CaSe2O6 (P21/c) | r²SCAN | field gradient Vzz (Ca) 2.64 ×10²¹ V/m² | field gradient's asymmetry (Ca) 0.48 | quadrupole coupling size (Ca) 2.60 MHz | highest NQR line (Ca) 0.544 MHz
SrSiF (R-3m) | r²SCAN | electron density of states mass 1.7 m_e | effective density of conduction states at 300 K 5.4e+19 per cm³ | distance to the next conduction band 0.64 eV | hole mass 1.8 m_e | hole density of states mass 6.2 m_e | effective density of valence states at 300 K 3.9e+20 per cm³
Cr1 O6 Pd1 Te1 (P42nm, tetragonal) | r²SCAN | states at the Fermi level 0.15 per eV per atom
I3 O13 Tl1 V2 (Ima2, orthorhombic) | r2SCAN + SOC | valence spin splitting 3 meV | conduction spin splitting 0.00 meV
Na2 S8 U3 (C2/m, monoclinic) | r2SCAN+rVV10 | field gradient Vzz (Na) 0.41 ×10²¹ V/m² | field gradient's asymmetry (Na) 0.70 | quadrupole coupling size (Na) 1.02 MHz | highest NQR line (Na) 0.551 MHz
Lu2 Mo4 O15 (P21/c, monoclinic) | r²SCAN | energy of formation -2.58 eV/atom
Au2 Ca5 Sn1 (I4/mcm, tetragonal) | r²SCAN | reflectance (450 nm) 49 % | reflectance (550 nm) 54 % | reflectance (633 nm) 55 % | reflectance (650 nm) 54 %
Al1 Br2 Cl2 Cu1 (C2, monoclinic) | r2SCAN+rVV10 | mean electron mass 0.39 m_e
Fe3 Ga16 Y4 (P4/mmm, tetragonal) | r²SCAN | mean Bader charge (Y) 1.54 e | mean Bader charge (Fe) -0.19 e | mean Bader charge (Ga) -0.35 e
SrCa3Ir (C2/m) | r²SCAN | states at the Fermi level 0.53 per eV per atom
Li8 Np1 Te6 (R-3, rhombohedral) | r2SCAN+rVV10 | nearest neighbours (Li–Te) 2.75 Å | nearest neighbours (Np–Te) 3.06 Å
Co1 Ni3 (I4/mmm, tetragonal) | r²SCAN | unscreened plasma energy of free electrons 6.83 eV | least unscreened plasma energy over polarisations 6.41 eV | lowest plasmon 11.54 eV | plasmonic quality −ε1/ε2 at 633 nm 0.46 | sunlight absorbed by an opaque piece 28 % | daylight through a 10 nm film 17 %